{"formula": "Zn2Sn2AsSb3", "sg": "C2", "xc": "r²SCAN", "a [angstrom]": 13.86, "unit cell dimension b [angstrom]": 6.214, "unit cell dimension c [angstrom]": 6.206}
{"formula": "cubic AlVO4", "sg": "F-43m", "case": "S_{O}, 1 out of 16", "xc": "PBEsol", "a [angstrom]": 7.822, "average distance from the dopant site to its 2 nearest neighbors [angstrom]": 2.212, "change in cell volume per atom [%]": -5.279}